Computed values

- B on Si's site with added H near the interface of pseudomorphic Si0.75Ge0.25 on Si(001), 7.5 Å into the Si from interface 1: DFT-HSE06 (remark: one site in one model; the passivant doesn't stay bonded at the defect; this method missed its lab check) Fermi contact coupling of 1H at the atom carrying the most spin, charge state -1 517.5 MHz